First-principles data

## KV(SO4)2 (C2/m), calculated at 300 K
r2SCAN+U results
median group velocity vg of the heat carriers in the most thermally resistive direction: 1.5 km s⁻¹
median relaxation time of heat-carrying phonons along the lowest-κ direction: 2.3 ps

## Sr3Co(CN)3 (P6_3/m), calculated at 300 K
r²SCAN results
median vg of heat-carrying phonons along the κ_max direction: 1.9 km s⁻¹
median phonon lifetime (heat-carrying modes, κ_max direction): 6.9 ps

## Ge3N4 (I-43d), calculated at 600 K
r²SCAN results
v_median of heat-carrying phonons: 3.8 km s⁻¹

## La2(CN2)3 (C2/m), calculated at 300 K
r²SCAN results
median group velocity vg of the heat carriers in the most thermally resistive direction: 1.8 km s⁻¹
median relaxation time of heat-carrying phonons along the lowest-κ direction: 11 ps

## CsCrP2S7 (C2), calculated at 300 K
r²SCAN results
median group velocity vg of the heat carriers in the most thermally resistive direction: 0.87 km s⁻¹

## CaYMo2O8 (I-4), calculated at 600 K
r2SCAN+U results
v_median of heat-carrying phonons: 2.9 km s⁻¹

## Ca6Co(CN2)2N3 (P2_12_12), calculated at 300 K
r²SCAN results
median group velocity vg of the heat carriers in the most thermally resistive direction: 2.1 km s⁻¹

## Mg3Si9B36C (R3m), at 600 K
r²SCAN results
v_median of heat-carrying phonons: 2.0 km s⁻¹

## LiAsO3 (C2/c), calculated at 300 K
r²SCAN results
median vg of heat-carrying phonons along the κ_max direction: 2.6 km s⁻¹
median phonon lifetime (heat-carrying modes, κ_max direction): 2.7 ps

## RbZn(HSeO3)2Cl (P2/c), calculated at 300 K
r²SCAN results
median group velocity vg of the heat carriers in the most thermally resistive direction: 1.1 km s⁻¹
median relaxation time of heat-carrying phonons along the lowest-κ direction: 8.7 ps

## RbWO(P2O7) (P2_1/c), calculated at 300 K
r2SCAN+U results
median vg of heat-carrying phonons along the κ_max direction: 1.3 km s⁻¹
median phonon lifetime (heat-carrying modes, κ_max direction): 2.9 ps

## LuNbO4 (C2/m), calculated at 600 K
r²SCAN results
median vg of heat-carrying phonons along the κ_max direction: 2.5 km s⁻¹
median phonon lifetime (heat-carrying modes, κ_max direction): 0.70 ps

## YO(NO3) (Pcca), calculated at 300 K
r2SCAN+rVV10 results
median group velocity vg of the heat carriers in the most thermally resistive direction: 1.5 km s⁻¹
median relaxation time of heat-carrying phonons along the lowest-κ direction: 5.3 ps

## RbLi2Ga2(BO3)3 (P2/c), at 300 K
r²SCAN results
median vg of heat-carrying phonons along the κ_max direction: 1.7 km s⁻¹

## MgSe2O7 (P-1), calculated at 300 K
r²SCAN results
median vg of heat-carrying phonons along the κ_max direction: 1.9 km s⁻¹
median phonon lifetime (heat-carrying modes, κ_max direction): 7.1 ps

## SrB2O4 (Pbcn), calculated at 300 K
r²SCAN results
median group velocity vg of the heat carriers in the most thermally resistive direction: 2.0 km s⁻¹
median relaxation time of heat-carrying phonons along the lowest-κ direction: 10 ps

## CaCrSi4O10 (P4/ncc), calculated at 300 K
r2SCAN+U results
median group velocity vg of the heat carriers in the most thermally resistive direction: 1.8 km s⁻¹

## Ca3Co(CN)3 (P6_3/m), calculated at 300 K
r²SCAN results
median vg of heat-carrying phonons along the κ_max direction: 2.3 km s⁻¹
median phonon lifetime (heat-carrying modes, κ_max direction): 3.7 ps

## KZnB3O6 (P-1), calculated at 300 K
r²SCAN results
median vg of heat-carrying phonons along the κ_max direction: 2.4 km s⁻¹